Calculated properties

r²SCAN predicts that interstitially incorporated Rh in amorphous GeS₂ (charge state 0, averaged over the lowest-energy site in each cell) (remark: this method missed its lab check; a learned potential made the glass; the guest binds to a flaw of the glass in some cells) has a nearest-neighbor distance of Rh of 2.32 Å.